Computed values

crystal & symmetry & case & functional & remark & ⁹¹Zr isotropic hyperfine coupling constant [MHz] \\
\hline
monoclinic zirconia & P2₁/c & H interstitial (Hᵢ), charge 0, spin 1/2, about C1 symmetry, nucleus: Zr with 7 O at 2.05 to 2.30 Å, 5.71 Å from the atom with the most spin & HSE06 & hardly checked against measurements for such a metal; this charge is never the stable one; much of the isotropic part may be the PAW potential's error; the isotropic part is numerically unsure by about 3 MHz; the orbital term is left out, and may be large; the isotropic part lacks core polarization & -6.02 \\
HZO (HfZrO₄) & Pc & Al-vacancy pair (AlHf–VO), polar orthorhombic phase, Hf and Zr in alternate (001) planes, charge 0, spin 1/2, on the O site with 2 Hf and 2 Zr at a mean 2.19 Å, about C1 symmetry, nucleus: Zr with 6 O at 2.03 to 2.26 Å, 3.52 Å from the atom with the most spin & r²SCAN on HSE06 geometries & hardly checked against measurements for such a metal; much of the isotropic part may be the PAW potential's error; the isotropic part is numerically unsure by about 3 MHz; the orbital term is left out, and may be large; the isotropic part lacks core polarization; in a test radical the isotropic part was over 25% off the all-electron value & -55.7 \\